Simulation summary

* monoclinic TlRb$_3$Cs$_2$F$_6$ (space group C2/m): r2SCAN mean Bader basin volume (Cs) 34.4 Å³, mean Bader basin volume (Rb) 26.5 Å³, mean Bader basin volume (Tl) 30.9 Å³, mean Bader basin volume (F) 17.7 Å³
* β-silver metavanadate (space group Cm): r²SCAN shifted to the HSE06 gap refractive index at long wavelengths 2.45, electronic permittivity 6.01, refractive index at 589 nm 2.63, birefringence at long wavelengths 0.187, birefringence at 589 nm 0.241, Abbe number 9.3
* hexagonal Hg$_3$Pd$_2$Mg$_3$ (space group P$\bar{6}$2m): r2SCAN field gradient Vzz (Mg) 1.68 ×10²¹ V/m², field gradient's asymmetry (Mg) 0.72, quadrupole coupling size (Mg) 8.09 MHz, highest NQR line (Mg) 2.24 MHz, field gradient Vzz (Pd) -1.10 ×10²¹ V/m², field gradient's asymmetry (Pd) 0.00
* monoclinic ThBaCs$_2$S$_4$ (space group P2/m): r²SCAN+rVV10 mean Bader basin volume (Cs) 39.1 Å³, mean Bader basin volume (Ba) 27.2 Å³, mean Bader basin volume (Th) 21.8 Å³, mean Bader basin volume (S) 35.7 Å³
* monoclinic RhBa$_6$N$_2$Br$_3$ (space group C2/m): r²SCAN+rVV10 nearest neighbours (Ba–N) 2.79 Å, nearest neighbours (Ba–Rh) 2.99 Å, nearest neighbours (Ba–Br) 3.34 Å
* SrYAgSn (space group F-43m): r2SCAN absorption of a small sphere in water (400 to 700 nm) 16 μm²/μm³, absorption of a small sphere in water (700 to 1350 nm) 6.4 μm²/μm³
* tetragonal SnRhNiMn (space group I$\bar{4}$m2): r2SCAN states at Fermi level with spin-orbit coupling 0.37 per eV per atom
* orthorhombic CrOF (space group Pmmn): HSE06 sizes of the largest moments within atomic spheres (Cr) 2.46 μB